Calculated properties

trigonal Pb$_3$HfZrTiO$_9$ [P3m1] | PBE0 (remark: doubtful: it includes the strain energy of another functional's geometry) | energy relative to the composition-weighted average of Pb$_3$Zr$_2$TiO$_9$ and Pb$_3$Hf$_2$TiO$_9$ in their P3m1 forms 0.624 meV atom⁻¹